DFT results

Calculations on CaI4K2 (space group #12) (using the CaTl2I4 cell parameters) with EV93 (remark: doubtful) yield an electron band mass of 0.84 m_0.
Calculations on rock-salt mercury monoxide (at a pressure of 16 GPa) with HSE06 yield a calculated electronic band gap of 0.00 eV. When HgO (montroydite, Pnma) at ambient pressure is measured, the band gap is 1.9 eV.
With r2SCAN, we obtain for Au7PtTi (space group #44) a bulk elastic modulus of 132 GPa.
With r2SCAN+rVV10, we obtain for PbCO3 (lead(II) carbonate) (space group #59) an electron band mass of 1.54 m_0.
Calculations on Zr3W2 (space group I4/mmm) (-1.6% uniaxial strain along [001]) with BLYP yield a density of electronic states g(E) within roughly 0.2 eV on either side of the Fermi level of 1.445 states/eV per atom.
With r2SCAN, we obtain for A15 AlV3 a density of electronic states g(E) within roughly 0.2 eV on either side of the Fermi level of 1.822 states/eV per atom.
Calculations on BaVO3 (space group Pm-3m) with MACE-MPA-0 (machine-learned potential) yield an average volume per atom of 12.9 Å^3/atom.
Calculations on Pt3Rh (space group #221) (+1.2% (001) biaxial strain) with HISS yield an average volume per atom of 14.6 Å^3/atom.
With r2SCAN, we obtain for Al2In3P3Sb2 (space group #44) (under uniaxial strain of +0.5% in the [100] direction) an electron band mass of 0.11 m_0.
With PBEsol, we obtain for Nb4P5 (space group I4/m) a density of electronic states g(E) within roughly 0.2 eV on either side of the Fermi level of 0.546 states/eV per atom.
Calculations on Cr7FeMo4Ta2V2 (space group #121) with PBEsol yield a density of electronic states g(E) within roughly 0.4 eV on either side of the Fermi level of 0.753 states/eV per atom, a spin polarization P close to the Fermi level of 8.62 % and a maximum atom-resolved spin moment of 0.696 Bohr magnetons.
Calculations on HfMn2O9Sr3 (space group #164) with r2SCAN yield a calculated minimum vertical band gap of 2.197 eV.
With r2SCAN, we obtain for AgInSe2 (AISe) (space group #166) (under uniaxial strain of +1% in the [11-20] direction) (remark: doubtful: the cell may not be fully relaxed) a nearest-neighbor distance averaged over all atoms of 2.797 Å, a minimum first-shell distance around In of 2.773 Å and a longest In bond length in the first coordination shell of 2.799 Å.
Calculations on C16H4F6P2Se2 (space group P-1) with rVV10 yield a reciprocal of the direction-averaged inverse hole effective mass of 2.326 m_0, a polycrystalline shear modulus in the Voigt-Reuss-Hill approximation of 7.50 GPa, an E_Hill of 19.51 GPa and a VRH Poisson's ratio of 0.300.
With PBEsol, we obtain for Pb4S3Te (space group #15) (remark: doubtful) a reciprocal of the direction-averaged inverse hole effective mass of 0.112 m_0.
With r2SCAN, we obtain for CLaSi2V2 (space group #123) a calculated density of 5.535 g/cm³, a nearest-neighbor distance averaged over all atoms of 2.327 Å, a unit-cell edge length a of 4.074 Å, a lattice constant c of 5.586 Å and a mean distance between the vanadium site and the 2 closest atoms of 2.037 Å.
With rev-vdW-DF2, we obtain for BiCGa (space group #166) a density of electronic states g(E) within roughly 0.2 eV on either side of the Fermi level of 0.498 states/eV per atom.
With r2SCAN, we obtain for AsBr2ClSr3 (space group #123) an enthalpy of formation of -2.24 eV/atom.
With MACE-MPA-0 (machine-learned potential), we obtain for CoInMn2 (space group #216) an average volume per atom of 14.2 Å^3/atom.
Calculations on BaKP (space group #216) with LDA yield an electron band mass of 0.24 m_0.
With B3LYP, we obtain for AlFeH6Na (space group #149) (-1.5% (0001) biaxial strain) a calculated electronic band gap of 3.58 eV.
Calculations on YTe (yttrium monotelluride) (space group #194) with PBEsol (remark: doubtful) yield a density of electronic states g(E) within roughly 0.2 eV on either side of the Fermi level of 0.421 states/eV per atom.
With LDA, we obtain for CdMnSe2 (space group #160) (remark: not the ground state) an enthalpy of formation of -0.37 eV/atom.
With vdW-DF3-opt1, we obtain for CTaW2 (space group #65) a calculated electronic band gap of 0.00 eV.